DFT results

Ba₄TeSeI₂ (P2/m, monoclinic), calculated at 300 K by r2SCAN+rVV10 => frequency ω at which the normalized cumulative κ_L reaches 50% 45 cm⁻¹, frequency ω at which the normalized cumulative κ_L reaches 90% 77 cm⁻¹
Y₂CaO₄ (Pnma, orthorhombic), calculated at 300 K by r²SCAN => frequency ω at which the normalized cumulative κ_L reaches 50% 82 cm⁻¹, frequency ω at which the normalized cumulative κ_L reaches 90% 241 cm⁻¹